Np₃TlCs₄O₁₂ [I4/mmm, #139] by r2SCAN+U => V_zz at the Cs nucleus 8.79 ×10²¹ V/m², EFG asymmetry parameter η at the Cs site 0.11, Cs NQCC (absolute value) 0.729 MHz, highest Cs NQR frequency 0.156 MHz, V_zz at the Tl nucleus -1.03 ×10²¹ V/m², EFG asymmetry parameter η at the Tl site 0.00
SnMgCaAs₂ [Cmc2₁, #36] by r2SCAN+rVV10 => Mg NQCC (absolute value) 1.14 MHz, highest Mg NQR frequency 0.301 MHz, V_zz at the Sn nucleus -15.1 ×10²¹ V/m², EFG asymmetry parameter η at the Sn site 0.20
pyrite-type ruthenium disulfide [Pa3̄, #205] by r²SCAN => density-of-states mass of conduction electrons 0.38 mₑ, 300 K effective density of conduction-band states N_C 5.8e+18 per cm³, energy offset of the second conduction band from the first 1.77 eV, hole mass 1.8 mₑ, hole DOS mass m_dh 6.4 mₑ, hole effective density of states (Nv) at room temperature 4e+20 per cm³
PtBaGeO₆ [P312, #149] by r²SCAN => slope of E_g versus pressure 18.6 meV/GPa, theoretical dE_g/d ln V -1.77 eV, theoretical V(∂E_g^dir/∂V) -1.77 eV, d ln μ/d ln V of the magnetic moment μ 0.22, modulus of hydrostatic compression 95.2 GPa
ZnLa₅ [C2/m, #12] by r²SCAN => ΔH_f -0.11 eV atom⁻¹
CuLi₃O₂F₂ [Cmmm, #65] by r²SCAN => ΔH_f -2.19 eV atom⁻¹
TiIn₂RbI₆ [P1, #1] by r2SCAN+U+rVV10 shifted to the HSE06 gap => principal refractive index at 589 nm (32° from a) 2.18, principal index of refraction at λ = 589 nm with vibration direction 21° from c 2.34, principal refractive index at 589 nm (31° from b) 2.60
BiCeK₂Se₄ [P2/m, #10] by r2SCAN+rVV10 => ΔH_f -1.48 eV atom⁻¹
CaZrO₃ (calcium zirconate) [P4mm, #99] by r²SCAN => elastic shear modulus 23.4 GPa, Young's modulus E 66.1 GPa, lateral contraction ratio ν 0.41, crystal density 4.20 g/cm3, modulus of hydrostatic compression 117 GPa, universal anisotropy 26 [measured: CaZrO3 (GdFeO3-type perovskite, Pnma): bulk modulus = 154 GPa (isothermal, from high-pressure compression); CaZrO3 (Pnma): Young's modulus = 180 GPa (ceramic); CaZrO3 (perovskite type, Pnma): density = 4.621 g/cm³ (X-ray cell volume)]
Mo₃Zr₄ [P6/mmm, #191] by r²SCAN => V_zz at the Mo nucleus -7.03 ×10²¹ V/m², EFG asymmetry parameter η at the Mo site 0.20, Mo NQCC (absolute value) 3.74 MHz, highest Mo NQR frequency 1.11 MHz
Pt₄NiSc₅ [P4/mmm, #123] by r²SCAN => mean atomic volume 17.3 A^3/atom
CdCu₂O₃ [Pmmn, #59] by r²SCAN => magnetic moment per atom 0.00 μ_B/atom